{"formula": "ZnSbAs", "sg": "P41212, tetragonal", "xc": "r2SCAN", "ΔEf [eV/atom]": -0.1}
{"formula": "GePS", "sg": "Pnma", "case": "temperature: 300", "xc": "Boltzmann equation in PET-MAD, on a structure that the potential relaxed and DFT didn't", "MLIP-BTE ⟨κ_lat⟩ at 300 K [W/mK]": 11.75, "largest principal value of the lattice thermal conductivity tensor at 300 K (machine learning interatomic potential, phonon BTE) [W/mK]": 26.09, "phonon thermal conductivity κph in the direction where it is lowest, from the Boltzmann equation with an ML potential at 300 K [W/mK]": 2.88, "lattice thermal conductivity anisotropy ratio κ_max/κ_min at 300 K (BTE, machine-learned potential)": 9.05, "average isotopically pure lattice thermal conductivity at 300 K (BTE, machine-learning potential) [W/mK]": 12.57, "average phonon linewidth-to-frequency ratio at 300 K from the Boltzmann transport equation with a machine-learned interatomic potential [%]": 0.58}
{"formula": "SrMn3O4", "sg": "P2/m", "xc": "HSE06", "ΔEf [eV/atom]": -2.0}
{"formula": "lithium molybdenum nitride LiMo4N5", "sg": "R3m, rhombohedral", "xc": "r2SCAN", "ΔEf [eV/atom]": -0.6}
{"formula": "silver gold protactinium nitride AgAuPa2N4", "sg": "R-3m, rhombohedral", "xc": "HSE06", "net magnetic moment μ [μ_B/atom]": 0.0}
{"formula": "SnGe2O6", "sg": "P42/mnm, tetragonal", "xc": "r2SCAN with the gap of HSE06, with independent particles", "largest principal value of the long-wavelength refractive index n∞": 1.98, "single-oscillator energy E0 [eV]": 11.1}
{"formula": "Li-Pd-Cu compound LiPd2Cu2", "sg": "I4/mmm, tetragonal", "xc": "r2SCAN", "net magnetic moment μ [μ_B/atom]": 0.0}
{"formula": "Cs2SnBr3F3", "sg": "P213, cubic", "xc": "r2SCAN", "average volume per atom [Å3/atom]": 31}